{"formula": "transition state of the gas-phase ligand exchange MoCp(CO)2(NO) + Al(CH3)3 → Mo(CH3)(CO)2(NO) + Al(CH3)2Cp", "case": "singlet pathway", "xc": "ωB97X-V", "magnitude of ν_imag [cm⁻¹]": 104, "Hirshfeld fragment charge (first reactant) [e]": 0.04}
{"formula": "saddle point for the gas-phase SnCl₃F + HF → SnCl₂F₂ + HCl protonolysis reaction", "case": "singlet pathway", "xc": "ωB97X-D3(BJ)", "magnitude of ν_imag [cm⁻¹]": 565, "Hirshfeld fragment charge (first reactant) [e]": 0.03}
{"formula": "transition state of the gas-phase protolysis Mo((CH3)3CN)2(N(CH3)2)2 + N2H4 → Mo((CH3)3CN)2(N(CH3)2)(NH2NH) + HN(CH3)2", "case": "singlet pathway", "xc": "ωB97X-D3(BJ)", "magnitude of ν_imag [cm⁻¹]": 1275, "Hirshfeld fragment charge (first reactant) [e]": 0.08}
{"formula": "the transition state of the gas-phase reaction HfCpCl3 + Si(OCH3)(OSiH3)3 → Hf(CH3O)Cl3 + Si(OSiH3)3(cyclo[CHCHCHCHCH])", "case": "singlet path; second reactant: a molecular model of a methoxy group; surface modeled: silica", "xc": "ωB97X-D3(BJ)", "remark": "another of the model's groups binds in the highest saddle, which may lie too low", "magnitude of ν_imag [cm⁻¹]": 120, "Mayer bond order of the additional Hf–O bond between the two reactants": 0.30, "length of the additional C-Si bond between the two reactants [Å]": 2.67, "Mayer bond order of the additional C–Si bond between the two reactants": 0.23, "Hirshfeld fragment charge (first reactant) [e]": -0.20}
{"formula": "saddle point for the gas-phase W(CH₃)₄(OH)₂ + H₂O → W(CH₃)₃(OH)₃ + CH₄ protonolysis reaction", "case": "singlet pathway", "xc": "ωB97X-D3(BJ)", "magnitude of ν_imag [cm⁻¹]": 1262, "Hirshfeld fragment charge (first reactant) [e]": 0.05}